Calculated properties

We ran r2SCAN-L on the tantalum titanium carbide Ta4Ti2C3 in No. 156 (remark: doubtful: it includes the strain energy of another functional's geometry) and found that its enthalpy of formation is -0.67 eV/atom.

We ran PET-MAD-S 1.6+D3(BJ) (machine-learned potential) on the strontium palladium bromide SrPdBr6 in No. 148 and found that its enthalpy of formation is -1.24 eV/atom.

When In2Ge2S7 in No. 227 is calculated with HSE, the enthalpy of formation is -0.15 eV/atom.

When the sodium scandium telluride NaScTe2 in No. 164 is calculated with PET-OMAD-S (machine-learned potential), the enthalpy of formation is -1.18 eV/atom.